DFT results

## bare Cu(111) vs. methylated a-SiO$_2$ as a SiOCH model (2.8 nm⁻² Si-CH$_3$, 1.4 nm⁻² OH), initial uptake of tricarbonyl(2,3-dimethylbutadiene)ruthenium after the inhibitor acetic acid (100 Pa; a layer with a one-molecule gap in each cell wherever it stays, which leaves SiOCH with none), precursor supplied at 10 Pa
transition-state theory on r²SCAN+rVV10 (no better than guessing on published processes) results
remark: this method missed its lab check on sticking probabilities; first steps on ideal surfaces, not a film's selectivity; one patch of a glass that a learned potential made; the limits are for a further step that takes 1 s or no time; the slab may have a lower form; this approach missed its lab check on selectivity; uptake on Cu(111) is rough; uptake on SiOCH may be too low
lower limit of log10 of the uptake rate on Cu(111) over that on SiOCH (250 °C): -10.8
lower limit of log10 of the uptake rate on Cu(111) over that on SiOCH (350 °C): -9.2
upper limit of log10 of the uptake rate on Cu(111) over that on SiOCH (250 °C): -9.1
upper limit of log10 of the uptake rate on Cu(111) over that on SiOCH (350 °C): -6.5